First-principles data

* cubic ceric oxide, F_O: r²SCAN distance from the F atom to its nearest neighbour, Ce (charge 0) 2.44 Å, displacement of the F atom from the lattice site (charge 0) 0.02 Å